DFT results

r²SCAN ΔSCF on r²SCAN+rVV10 geometries run on hydroxylated anatase TiO2(001) slab with 4.7 terminally bound OH per nm² of surface, surface Ti atom (bonded to 5 O, and to O of the adsorbate; 1.5 Å below the adsorbate-free surface's top heavy atom) beside the adsorbed product of the step O-Ti(OEt)3* + H2O → O-Ti(OH)(OEt)2* + EtOH (earlier: Ti(OEt)4 monomer binds at O-H and loses OEt as EtOH), 0.78 nm⁻² coverage (remark: its lab check passed, but had no case like this; the real surface's full reconstruction is left out; the product may have lower forms; less sure for a transition metal in a compound) finished: core-level Ti 2p3/2 binding-energy shift (relative to the substrate's own line) = -0.14 eV, initial-state part of the Ti 2p3/2 shift (relative to the substrate's own line) = -0.21 eV, final-state (screening) part of the Ti 2p3/2 shift (relative to the substrate's own line) = 0.07 eV
RPBE ΔSCF on r²SCAN+rVV10 geometries run on TiN(100) (clean surface), surface Ti atom (bonded to 5 N, and to N of the adsorbate; 0.2 Å above the adsorbate-free surface's top heavy atom) beside the adsorbed product of the step SiH3(NiPr2) → SiH3* + NiPr2*, 0.86 nm⁻² coverage (remark: its lab check passed, but had no case like this; the product may have lower forms) finished: core-level Ti 2p3/2 binding-energy shift (relative to the substrate's own line) = 0.50 eV
RPBE ΔSCF on r²SCAN+rVV10 geometries run on pristine C54 TiSi2(001), surface Ti atom (bonded to H and 8 Si, and to B of the adsorbate; level with the adsorbate-free surface's top heavy atom) beside intact adsorbed BH3, 0.64 nm⁻² coverage (remark: its lab check passed, but had no case like this; the thin slab distorts; the surface is metastable, as it has a lower form; a bond of the surface opens) finished: core-level Ti 2p3/2 binding-energy shift (relative to the substrate's own line) = 0.58 eV